First-principles data

formula, symmetry, case, functional, work function [eV]
InRh₂Sc₆ (110), Immm, -, r2SCAN, 3.75
Nb₃Ru₄Zn (112), P4/mmm, -, r2SCAN, 4.52
Ag₂Bi₂La (101), Cmcm, -, r2SCAN+rVV10, 3.79
Ge₂NiTb (111), Cmcm, treated as non-magnetic, r2SCAN, 4.21